Calculated properties

HISS gives hydrogen interstitial in low-density a-InGaZnO$_4$ with a density of 5.24 g cm⁻³ (168-atom sample no. 4) (remark: a learned potential made the glass; not checked against measurements) a thermodynamic transition level (+1/-1) below E$_C$ (most favorable site per charge state, only hydride configurations at q = -1) of -0.37 eV and a depth of the thermodynamic transition level ε(+1/-1) below the CBM, using the most stable site for each charge of -0.03 eV.
HSE06 (relaxed in HSE06) gives one N atom replacing one O atom in amorphous In-Ga-Zn oxide (In:Ga:Zn atomic ratio 1:1:2) (at an O site originally bonded to Ga at 1.84 Å, Ga at 1.88 Å, Zn at 1.97 Å) (remark: a learned potential made the glass; not checked against measurements, and a related check on crystals missed; one site in one model) a (0/-1) acceptor level below the conduction band of 0.60 eV and a (0/-1) acceptor level above the valence band of 1.95 eV.
hybrid DFT (HSE06) predicts that oxygen interstitial defect in a-In-Ga-O, In/Ga = 3/1 (at a site where it rests at charge 0 as a peroxide ion, with O bonded to Ga at 1.90 Å, In at 2.24 Å, In at 2.45 Å, and O bonded to In at 2.18 Å, In at 2.28 Å) (remark: a learned potential made the glass; not checked against measurements, and a related check on crystals missed; a single hole may be bound too weakly; one site in one model) has a (0/-1) acceptor level below the conduction band of -0.07 eV, a (-1/-2) double acceptor level below the conduction band of 1.16 eV, a (0/-1) acceptor level above the valence band of 2.33 eV and a (-1/-2) double acceptor level above the valence band of 1.10 eV.
hybrid DFT (HSE06) gives an interstitial O2 molecule in amorphous In-Ga-Zn oxide (In:Ga:Zn = 5:1:6) (at a site beside a void where it rests at charge 0 as a triplet O2 molecule, with O bonded to no metal, and O bonded to no metal) (remark: a learned potential made the glass; not checked against measurements, and a related check on crystals missed; one site in one model) a (0/-1) acceptor level below the conduction band of 0.78 eV.
DFT (r2SCAN) gives interstitial H in amorphous In-Zn oxide (In:Zn = 1:5) (150-atom sample no. 3) (remark: a learned potential made the glass; not checked against measurements; the RPA puts such levels lower in energy; the trap may ionise in a larger cell) a depth of the thermodynamic transition level ε(+1/-1) below the CBM, using the most stable site for each charge of -0.68 eV.
DFT (r2SCAN) predicts that F_O in amorphous Ga-Zn oxide (Ga:Zn = 5:1) (at an O site originally bonded to Ga at 1.81 Å, Ga at 1.87 Å, Ga at 1.96 Å) (remark: a learned potential made the glass; not checked against measurements; one site in one model; includes a lasting rearrangement of the glass) has a (+1/-1) transition level below the conduction band of -0.30 eV.
dielectric-dependent range-separated hybrid r²SCAN predicts that Bi on N's site in free-standing monolayer h-BN (remark: the conduction band edge is a weakly bound state; such values missed their lab check) has a (+1/0) donor level below the conduction band of 6.16 eV and a (0/-1) acceptor level below the conduction band of 1.03 eV.
DFT (r2SCAN) gives N_O in amorphous Ga-Zn oxide (Ga:Zn = 1:5) (at an O site originally bonded to Zn at 1.82 Å, Zn at 2.05 Å, Zn at 2.12 Å, Zn at 2.18 Å) (remark: a learned potential made the glass; not checked against measurements, and a related check on crystals missed; the RPA puts such levels lower in energy; one site in one model) a (+1/-1) transition level below the conduction band of 1.04 eV.
hybrid DFT (HSE06) predicts that hydrogen interstitial defect in amorphous In-Ga-Zn oxide of metal composition In:Ga:Zn = 3:1:2 (168-atom sample no. 6) (remark: a learned potential made the glass; not checked against measurements; the RPA puts such levels lower in energy) has a thermodynamic transition level (+1/-1) below E$_C$ (most favorable site per charge state, only hydride configurations at q = -1) of -1.05 eV and a depth of the thermodynamic transition level ε(+1/-1) below the CBM, using the most stable site for each charge of -1.02 eV.
hybrid DFT (HSE06) gives interstitial O in amorphous In-Zn oxide (In:Zn = 1:3) (at a site where it rests at charge 0 as a peroxide ion, with O bonded to Zn at 1.99 Å, In at 2.20 Å, In at 2.52 Å, and O bonded to Zn at 1.95 Å, In at 2.14 Å) (remark: a learned potential made the glass; not checked against measurements, and a related check on crystals missed; a single hole may be bound too weakly; one site in one model) a (0/-1) acceptor level below the conduction band of 0.15 eV, a (-1/-2) double acceptor level below the conduction band of 0.66 eV, a (0/-1) acceptor level above the valence band of 2.00 eV and a (-1/-2) double acceptor level above the valence band of 1.48 eV.
hybrid DFT (HSE06) gives N on O's site in amorphous In-Ga-Zn oxide (In:Ga:Zn = 4:1:1) (at an O site originally bonded to In at 2.04 Å, In at 2.09 Å, In at 2.12 Å) (remark: a learned potential made the glass; not checked against measurements, and a related check on crystals missed; the RPA puts such levels lower in energy; one site in one model) a (+1/-1) transition level below the conduction band of 0.33 eV.
hybrid DFT (HSE06) gives oxygen vacancy in 3:2:1 amorphous In-Ga-Zn oxide (In:Ga:Zn cation ratio) (mean over 3 sites with 1 In + 1 Ga + 1 Zn around the O site) (remark: a learned potential made the glass; not checked against measurements; the RPA puts such levels lower in energy; some of its traps are shallow in r2SCAN, and may ionise in a larger cell) a (+2/0) transition level below the conduction band of 0.02 eV, a (+2/0) charge transition level below the conduction band minimum, after any downhill hop in each charge state of -0.36 eV and an E$_{CBM}$ − E(+2/0) with both charge states at the same site of 0.02 eV.
HISS predicts that oxygen vacancy in 3:1:1 amorphous In-Ga-Zn oxide (In:Ga:Zn cation ratio) (168-atom sample no. 8) (remark: a learned potential made the glass; not checked against measurements) has a depth of the thermodynamic transition level ε(+2/0) below the CBM, using the most stable site for each charge of -0.46 eV.
HISS predicts that oxygen interstitial defect in a-Ga-Zn-O, Ga/Zn = 1/1 (at a site where it rests at charge 0 as a peroxide ion, with O bonded to Zn at 2.02 Å, Ga at 2.04 Å, Zn at 2.25 Å, and O bonded to Zn at 1.99 Å, Zn at 2.02 Å) (remark: a learned potential made the glass; not checked against measurements, and a related check on crystals missed; a single hole may be bound too weakly; one site in one model) has a (0/-1) acceptor level below the conduction band of 1.27 eV, a (-1/-2) double acceptor level below the conduction band of 2.50 eV, a (0/-1) acceptor level above the valence band of 2.82 eV and a (-1/-2) double acceptor level above the valence band of 1.60 eV.
HSE06 (relaxed in HSE06) predicts that N_O in amorphous In-Ga oxide (In:Ga = 1:2) (mean over sites) (remark: a learned potential made the glass; not checked against measurements, and a related check on crystals missed) has a (+1/0) donor level below the conduction band of 0.95 eV, a (0/-1) acceptor level below the conduction band of 1.19 eV, a (+1/-1) transition level above the valence band of 1.89 eV, a (+1/0) donor level above the valence band of 2.02 eV and a (0/-1) acceptor level above the valence band of 1.78 eV.
DFT (r2SCAN) predicts that one N atom replacing one O atom in amorphous In-Ga-Zn oxide (In:Ga:Zn atomic ratio 1:2:1) (at an O site originally bonded to Ga at 1.88 Å, Zn at 2.03 Å, Zn at 2.12 Å, In at 2.32 Å) (remark: a learned potential made the glass; not checked against measurements, and a related check on crystals missed; a single hole may be bound too weakly; one site in one model) has a (+1/0) donor level below the conduction band of 1.13 eV, a (0/-1) acceptor level below the conduction band of 1.31 eV, a (+1/0) donor level above the valence band of 0.44 eV and a (0/-1) acceptor level above the valence band of 0.26 eV.
HISS gives F_O in amorphous Ga-Zn oxide (Ga:Zn = 2:1) (at an O site originally bonded to Ga at 1.81 Å, Ga at 1.88 Å, Zn at 1.99 Å) (remark: a learned potential made the glass; not checked against measurements; one site in one model) a (+1/-1) transition level below the conduction band of 0.29 eV.
DFT (r2SCAN) gives N on O's site in amorphous In-Zn oxide (In:Zn = 5:1) (at an O site originally bonded to Zn at 1.86 Å, Zn at 1.98 Å, In at 2.04 Å) (remark: a learned potential made the glass; not checked against measurements, and a related check on crystals missed; the RPA puts such levels lower in energy; one site in one model; in a larger cell the conduction band may take its electrons) a (+1/-1) transition level below the conduction band of -0.11 eV.
DD-PBE0 predicts that oxygen interstitial defect in amorphous In-Ga-Zn oxide of metal composition In:Ga:Zn = 1:1:4 (at a site where it rests at charge 0 as a peroxide ion, with O bonded to Zn at 2.00 Å, In at 2.23 Å, and O bonded to Zn at 1.97 Å, Zn at 1.98 Å) (remark: a learned potential made the glass; not checked against measurements, and a related check on crystals missed; one site in one model; includes a lasting rearrangement of the glass) has a (0/-2) transition level below the conduction band of 1.41 eV and a (0/-2) transition level above the valence band of 1.89 eV.
DD-PBE0 gives oxygen interstitial defect in a-Ga-Zn-O, Ga/Zn = 1/2 (at a site where it rests at charge 0 as a peroxide ion, with O bonded to Zn at 1.97 Å, Zn at 2.04 Å, Zn at 2.20 Å, and O bonded to Zn at 2.01 Å, Ga at 2.20 Å, Zn at 2.50 Å) (remark: a learned potential made the glass; not checked against measurements, and a related check on crystals missed; a single hole may be bound too weakly; one site in one model) a (0/-1) acceptor level below the conduction band of 1.14 eV and a (0/-1) acceptor level above the valence band of 2.88 eV.
DFT (r2SCAN) gives F_O in amorphous In-Ga oxide (In:Ga = 2:1) (at an O site originally bonded to Ga at 1.87 Å, Ga at 1.89 Å, In at 2.41 Å, In at 2.47 Å) (remark: a learned potential made the glass; not checked against measurements; one site in one model; in a larger cell the conduction band may take its electrons) a (+1/-1) transition level below the conduction band of -0.73 eV.
HSE06 (relaxed in HSE06) predicts that one N atom replacing one O atom in amorphous In-Ga-Zn oxide (In:Ga:Zn atomic ratio 2:1:1) (at an O site originally bonded to Ga at 1.87 Å, In at 2.10 Å, In at 2.25 Å) (remark: a learned potential made the glass; not checked against measurements, and a related check on crystals missed; the RPA puts such levels lower in energy; one site in one model) has a (+1/-1) transition level below the conduction band of 0.62 eV.
HISS predicts that F_O in amorphous In-Zn oxide (In:Zn = 1:2) (at an O site originally bonded to Zn at 1.86 Å, Zn at 1.90 Å, Zn at 1.90 Å) (remark: a learned potential made the glass; not checked against measurements; one site in one model) has a (+1/-1) transition level below the conduction band of -0.93 eV.